Computed values

crystal  system  functional  remark  result
ferroelectric o-phase (Pca21) Hf<sub>0.5</sub>Zr<sub>0.5</sub>O<sub>2</sub> (001) layer between two grounded W (110) contacts  8 cation planes thick, ordered alloy, bcc W strained to fit the film, abrupt single-domain model, polarization counted from cubic fluorite, with Zr in place of all the outermost cations at its top interface, polarized toward the top interface  r2SCAN+rVV10  not checked against measurements  zero-field out-of-plane polarisation of the structure at the film centre, referenced to the cubic fluorite phase 59.2 μC cm⁻²; electric flux density D at mid-thickness of the film 60.6 μC cm⁻²; out-of-plane strain ε<sub>33</sub> at the film's midplane (reference: bulk at the same in-plane lattice) -0.3 %; mean out-of-plane polar shift between the cation and anion sublattices in the bulk 0.29 Å
a shorted capacitor of tetragonal (P4mm) KNbO3 (001) between Ir-ended IrAl(001) electrodes  16 cation planes thick, ending in NbO2 below and KO above, CsCl-type IrAl strained to fit the film, abrupt single-domain model, polarized toward the top interface  r2SCAN+rVV10  not checked against measurements; the electrode is strained by up to 6.1%; carriers spilled into the film in r2SCAN+rVV10, so barriers and fields reflect a pinned band edge, not the interface  OOP polarization at E = 0 for the atomic configuration at the center of the film 33.3 μC cm⁻²
ferroelectric o-phase (Pca21) Hf<sub>0.5</sub>Zr<sub>0.5</sub>O<sub>2</sub> (111) layer between two grounded Ru (0001) contacts  6 cation planes thick, ordered alloy, hcp Ru strained to fit the film, abrupt single-domain model, polarization counted from cubic fluorite, with Mo in place of the metal of the electrode's first plane at its top interface, polarized away from the top interface  r2SCAN+rVV10  not checked against measurements  zero-field out-of-plane polarisation of the structure at the film centre, referenced to the cubic fluorite phase 40.9 μC cm⁻²; electric flux density D at mid-thickness of the film 43.7 μC cm⁻²; out-of-plane strain ε<sub>33</sub> at the film's midplane (reference: bulk at the same in-plane lattice) -0.1 %; mean out-of-plane polar shift between the cation and anion sublattices in the bulk 0.17 Å
a shorted capacitor of wurtzite Al0.67Sc0.33N (0001) between Mo(110) electrodes  8 cation planes thick, ordered alloy with zigzag chains of the rarer cation, bcc Mo strained to fit the film, abrupt single-domain model, with Al in place of the metal of the electrode's first plane at its top interface, polarized away from the top interface  r2SCAN+rVV10  not checked against measurements; an electrode reconstructed  out-of-plane polarization change ΔP<sub>z</sub> from the layered hexagonal phase to the film-center structure at zero field 111.2 μC cm⁻²; electric flux density D at mid-thickness of the film 113.3 μC cm⁻²; out-of-plane strain ε<sub>33</sub> at the film's midplane (reference: bulk at the same in-plane lattice) 0.5 %